According to PET-OMAD-S (machine-learned potential), a neutral missing W atom in MoTe₈TiW₂ (space group P1) (24-atom cell, from the pure elements) (remark: doubtful: it includes the strain energy of another functional's geometry) has a formation energy E_f of 2.24 eV.